{"compound": "trigonal Sc4AsSe3", "space_group": "P-3m1, No. 164", "method": "r²SCAN", "ρ [g/cc]": 4.98, "signed distance to the hull of all other phases (positive above) [meV per atom]": -1, "cohesive energy per atom [eV per atom]": 5.12, "Fermi-level density of states [per eV per atom]": 0.43}
{"compound": "rhombohedral Li2SnTeO6", "space_group": "R3, No. 146", "method": "r2SCAN+rVV10", "ρ [g/cc]": 5.79, "signed distance to the hull of all other phases (positive above) [meV per atom]": 13, "cohesive energy per atom [eV per atom]": 4.41}
{"compound": "calcite-type scandium borate", "method": "r²SCAN", "ρ [g/cc]": 3.44, "signed distance to the hull of all other phases (positive above) [meV per atom]": -18, "cohesive energy per atom [eV per atom]": 7.02, "measured": "density = 3.45 g/cm³ (calcite type)"}
{"compound": "orthorhombic lanthanum bismuth oxide La3BiO7", "space_group": "Cmcm, No. 63", "method": "r²SCAN", "ρ [g/cc]": 6.96, "signed distance to the hull of all other phases (positive above) [meV per atom]": -62, "cohesive energy per atom [eV per atom]": 6.02}